DFT results

[r2SCAN] Ca3AuAl3Sn2 (space group P-62m): nearest-neighbour Au–Al distance = 2.79 angstrom, nearest-neighbour Al–Sn distance = 2.91 angstrom, nearest-neighbour Ca–Au distance = 3.02 angstrom
[r2SCAN+rVV10] C5H18CeClO10 (space group No. 2): nearest-neighbour H–O distance = 0.97 angstrom, nearest-neighbour H–C distance = 1.09 angstrom, nearest-neighbour C–O distance = 1.25 angstrom, nearest-neighbour H–Cl distance = 2.10 angstrom, nearest-neighbour Ce–O distance = 2.46 angstrom
[r2SCAN] Ca2RhIr3As4 (space group P-4m2): nearest-neighbour Ir–As distance = 2.42 angstrom, nearest-neighbour Rh–As distance = 2.52 angstrom, nearest-neighbour Ca–As distance = 3.22 angstrom
[r2SCAN] LaAu2AlGe (space group P4/nmm): nearest-neighbour Au–Ge distance = 2.54 angstrom, nearest-neighbour Au–Al distance = 2.58 angstrom, nearest-neighbour La–Ge distance = 3.30 angstrom
[r2SCAN] Ba3Pt4Sn4 (space group Immm): nearest-neighbour Pt–Sn distance = 2.68 angstrom, nearest-neighbour Ba–Pt distance = 3.47 angstrom
[r2SCAN] Ta2NbP (space group No. 63): nearest-neighbour Ta–P distance = 2.51 angstrom, nearest-neighbour Nb–P distance = 2.65 angstrom
[r2SCAN] Y2Ru5AlSi2 (space group No. 127): nearest-neighbour Ru–Si distance = 2.37 angstrom, nearest-neighbour Ru–Al distance = 2.69 angstrom, nearest-neighbour Y–Si distance = 2.80 angstrom
[r2SCAN] FeCo4Zn (space group Cmmm): shortest Co–Co distance = 2.37 angstrom, nearest-neighbour Co–Zn distance = 2.48 angstrom, nearest-neighbour Fe–Co distance = 2.48 angstrom
[r2SCAN+U] KNpTaO6 (space group Imma): nearest-neighbour Ta–O distance = 1.95 angstrom, nearest-neighbour Np–O distance = 2.04 angstrom, nearest-neighbour K–O distance = 2.88 angstrom
[r2SCAN] Y12Ni5Ga (space group No. 71): shortest Ni–Ni distance = 2.43 angstrom, nearest-neighbour Y–Ni distance = 2.68 angstrom, nearest-neighbour Y–Ga distance = 3.30 angstrom
[r2SCAN] Ti2CrIr (space group No. 123): nearest-neighbour Ti–Cr distance = 2.63 angstrom, nearest-neighbour Ti–Ir distance = 2.68 angstrom
[r2SCAN+rVV10] C14H14ClNO5 (space group No. 4): nearest-neighbour H–O distance = 0.97 angstrom, nearest-neighbour C–H distance = 1.08 angstrom, nearest-neighbour C–O distance = 1.21 angstrom, nearest-neighbour O–N distance = 1.22 angstrom, shortest C–C distance = 1.38 angstrom, nearest-neighbour C–Cl distance = 1.74 angstrom
[r2SCAN] LaRhAl (space group No. 62): nearest-neighbour Rh–Al distance = 2.57 angstrom, nearest-neighbour La–Rh distance = 2.89 angstrom
[r2SCAN] CsCuIrS3 (space group P21/m): nearest-neighbour Cu–S distance = 2.29 angstrom, nearest-neighbour Ir–S distance = 2.35 angstrom, nearest-neighbour Cs–S distance = 3.45 angstrom
[r2SCAN+rVV10] C8H8O2Se (space group No. 2): nearest-neighbour C–H distance = 1.09 angstrom, nearest-neighbour C–O distance = 1.30 angstrom, shortest C–C distance = 1.38 angstrom, nearest-neighbour C–Se distance = 1.84 angstrom
[r2SCAN] CaCeN2 (space group No. 141): nearest-neighbour Ce–N distance = 2.33 angstrom, nearest-neighbour Ca–N distance = 2.49 angstrom